Simulation summary

Crystal; System; Method; Remark; Quadrupole coupling C_Q of ⁷¹Ga [MHz]
InGaZnO4 with an amorphous structure; "Ga atom (bonded to 4 O; 3.75 Å from the defect) at an O vacancy holding one H (charge -1; as H on metal; the missing O was bonded to 2 Ga and 1 Zn; nearest metals Ga at 1.6 Å, Zn at 1.6 Å, Ga at 1.9 Å, Zn at 3.6 Å and Ga at 3.8 Å)"; HSE06 on r2SCAN geometries; "such values missed their lab check; a learned potential made the glass; metals trap two of the electrons, and in HSE06 such forms are almost never as stable as charge +1; includes a lasting rearrangement of the glass"; 12.0